According to DFT-PBEsol, YLuAgO2 (space group I4mm) has a volume of 17 Å³/atom.